MgIn2VO6 (R3)
functional: BLYP
mean density of states in a window of roughly ±0.4 eV centred on EF: 0.342 states/eV per atom
spin polarisation near the Fermi level: 97.65 %
max. atomic spin moment ms: 0.951 μ_B

RbVBr3 (P63/mmc)
functional: OFR2
remark: doubtful: it includes the strain energy of another functional's geometry
formation energy per atom: -1.52 eV/atom

BaAgBi (P4/nmm), Au substituting for Ag, 1 in 8
functional: HSE
calculated E_gap (HOMO-LUMO): 0.000 eV

Nb2Rh3Zn (P4/mmm)
functional: SevenNet-l3i5 (machine-learned potential)
lowest optical-branch frequency at the BZ center (negative for an imaginary mode): 62.28 1/cm

SrTaF7(010) (P21/m), 7.2 Å film
functional: HSE
calculated band gap Eg: 8.06 eV

thortveitite-type scandium pyrogermanate, Ce at the Sc position (Ce_Sc), 1 in 6
functional: DD-RSH-CAM
calculated E_gap (HOMO-LUMO): 6.385 eV
net magnetic moment of the simulation cell (spin only): 1 μ_B
max. atomic spin moment ms: 0.942 μ_B

V3Ru2(110) (P4/mmm), 8.4 Å film
functional: HSE
calculated band gap Eg: 0.00 eV

MgBeSe2(010) (Cm), 9.6 Å film
functional: r²SCAN+D3(BJ)-ATM
surface energy σ: 0.56 J m-2

chalcopyrite CdGeP2 (I-42d), Rh substituting for Cd, 1 in 8
functional: SevenNet-l3i5 (machine-learned potential)
substitution energy: 0.03 eV

Ta2Mo(100) (C2/m), 8.0 Å film
functional: HSEsol
calculated band gap Eg: 0.00 eV

CaLa3Te4 (Cmmm), neutral Ca-on-La antisite (Ca_La) (site 1 of 2), 32-atom cell
functional: HSE
mean density of states in a window of roughly ±0.4 eV centred on EF: 0.406 states/eV per atom

technetium trichloride (TcCl3) (C2/m), 2D sheet, 2 layers
functional: HSE06+D3(BJ)
remark: doubtful
calculated band gap Eg: 0.87 eV